According to r2SCAN+rVV10, a surface Ru atom (bonded to 6 Al and 4 Ru, and to Cl and Hf of the adsorbate; 0.2 Å above the adsorbate-free surface's top heavy atom) beside reacted HfCl4 (split into Cl3Hf (on Al and Ru) and Cl (on Al and Ru)) on clean RuAl(110) slab (surface concentration Γ = 1.00 nm⁻²) (remark: other products may be lower) has a minimum bond distance r_min(Ru–Al) of 2.55 Å, a longest Ru–Al bond length of 2.68 Å, a smallest bonded Ru–Ru distance of 2.98 Å, a longest Ru–Ru bond of 3.10 Å, a bond length between surface Ru and adsorbate Cl of 2.49 Å and a bond length between surface Ru and adsorbate Hf of 3.11 Å.